First-principles data

compound & space group & system & method & remark & result \\
\hline
PtNiS$_2$ & #47 & ε$_{biax}$ = +1.5% in the (001) plane & DFT-PBE & - & elastic strain energy 3.579 meV per atom; mean in-plane normal stress in the tension-positive convention 2.180 GPa \\
ordered W$_{0.5}$Mo$_{0.5}$O$_3$ & #7 & +2.4% shear, axes [001] and [010] & DFT (r2SCAN) & - & elastic strain energy 0.878 meV per atom; shear stress component 0.857 GPa \\
ordered Ta$_{0.25}$Nb$_{0.75}$P & #5 & +1% axial strain in the [100] direction & DFT (LDA) & - & elastic strain energy 1.938 meV per atom; uniaxial tensile stress (negative in compression) 4.015 GPa \\
ordered ZnS$_{0.5}$Te$_{0.5}$ & #115 & ε$_{biax}$ = -0.75% in the (110) plane & Stillinger-Weber (force field) & - & elastic strain energy 0.864 meV per atom; mean in-plane normal stress in the tension-positive convention -0.781 GPa \\
ordered Ga$_{0.25}$Al$_{0.75}$Sb$_{0.5}$As$_{0.5}$ & #6 & -1% axial strain in the [010] direction & DFT (r2SCAN) & - & elastic strain energy 0.811 meV per atom; uniaxial tensile stress (negative in compression) -1.023 GPa \\
ordered Sc$_{0.5}$Al$_{0.5}$N & #12 & +4.5% shear, axes [010] and [100] & MACE-MPA-0+D3(BJ) (machine-learned potential) & - & elastic strain energy 7.444 meV per atom; shear stress component 5.424 GPa \\
cassiterite (stannic oxide) & - & ε$_{biax}$ = +1% in the (110) plane & DFT (LDA) & - & elastic strain energy 3.754 meV per atom; mean in-plane normal stress in the tension-positive convention 5.020 GPa \\
TiSi$_6$C$_7$ & #160 & ε$_{biax}$ = -1.5% in the (0001) plane & MACE-MPA-0 (machine-learned potential) & - & elastic strain energy 7.649 meV per atom; mean in-plane normal stress in the tension-positive convention -7.550 GPa \\
CoPdNi2 & Pmm2 & -2.4% biaxial strain in the (010) plane & DFT-PBEsol & doubtful & elastic strain energy 17.75 meV per atom \\
Mo2ReS3Se3 & - & 2D sheet, -1.5% biaxial strain in its plane & DFT (r2SCAN) & - & elastic strain energy 6.871 meV per atom; avg. in-plane σ$_{2D}$ (tension > 0) -2.014 N/m \\
Ag$_3$Cu$_2$NiSn$_2$ & #6 & ε$_{biax}$ = +4.5% in the (001) plane & PET-OMat-S (machine-learned potential) & - & elastic strain energy 20.26 meV per atom; mean in-plane normal stress in the tension-positive convention 4.311 GPa \\
SrPbTi$_2$O$_6$ & #225 & ε$_{biax}$ = +2% in the (001) plane & MACE-MPA-0 (machine-learned potential) & - & elastic strain energy 9.272 meV per atom; mean in-plane normal stress in the tension-positive convention 5.782 GPa \\
lithium hydride & #225 & +3.6% shear, axes [110] and [001] & MACE-MPA-0 (machine-learned potential) & - & elastic strain energy 1.611 meV per atom; shear stress component 1.811 GPa \\
RuNiAl$_4$ & #139 & ε$_{biax}$ = -1% in the (001) plane & PET-OMat-S (machine-learned potential) & - & elastic strain energy 2.780 meV per atom; mean in-plane normal stress in the tension-positive convention -2.748 GPa \\
Fe2P-type barium dichloride & - & -0.5% axial strain in the [11-20] direction & SevenNet-l3i5+D3(BJ) (machine-learned potential) & - & elastic strain energy 0.077 meV per atom; uniaxial tensile stress (negative in compression) -0.173 GPa \\
ZrSn$_3$S$_4$Se$_4$ & #156 & ε$_{biax}$ = -1.2% in the (0001) plane & PET-MAD-S 1.6+D3(BJ) (machine-learned potential) & - & elastic strain energy 3.276 meV per atom; mean in-plane normal stress in the tension-positive convention -1.781 GPa \\
HgZn$_2$S$_3$ & #156 & ε$_{biax}$ = -0.5% in the (0001) plane & Stillinger-Weber (force field) & - & elastic strain energy 0.423 meV per atom; mean in-plane normal stress in the tension-positive convention -0.629 GPa \\
niobium stannide & #221 & -1.5% biaxial (111) strain at constant perpendicular cell length & SevenNet-l3i5 (machine-learned potential) & - & elastic strain energy 9.301 meV per atom; mean in-plane normal stress in the tension-positive convention -5.397 GPa \\
t-zirconium oxide & - & ε$_{biax}$ = +2% in the (110) plane & DFT-PBEsol & - & elastic strain energy 10.03 meV per atom; mean in-plane normal stress in the tension-positive convention 7.268 GPa \\
Zr5Al2C3 & R-3m & +0.8% biaxial strain in the (11-20) plane & PET-MAD-S 1.6 (machine-learned potential) & - & elastic strain energy 1.877 meV per atom; mean in-plane normal stress in the tension-positive convention 2.267 GPa \\
ordered In$_{0.25}$Ga$_{0.75}$N & #8 & ε$_{biax}$ = -3% in the (100) plane & DFT-PBEsol & - & elastic strain energy 26.25 meV per atom; mean in-plane normal stress in the tension-positive convention -11.80 GPa \\
In$_5$N$_2$P$_3$ & #44 & -2.25% uniaxial deformation along [100], cell otherwise fixed & vdW-DF-cx & - & elastic strain energy 4.528 meV per atom; uniaxial tensile stress (negative in compression) -3.062 GPa \\
MgZn$_2$In$_2$O$_6$ & #160 & ε$_{biax}$ = +2.4% in the (0001) plane & DFT-PBE & - & elastic strain energy 11.38 meV per atom; mean in-plane normal stress in the tension-positive convention 5.348 GPa \\
PbCdSSe & #160 & -2% axial strain in the [0001] direction & DFT-PBE & - & elastic strain energy 1.766 meV per atom; uniaxial tensile stress (negative in compression) -1.091 GPa \\